* GeCS4 (I-4), In-for-Ge substitution, site fraction 1/5: DFT (LDA) (remark: doubtful) total magnetization of the cell 0.342 μB, largest local spin magnetic moment μ_spin 0.048 μB
* InGaSe2 (P-3m1), sheet, 3 layers thick: DFT (LDA) (remark: doubtful) valence band maximum below the vacuum level 5.74 eV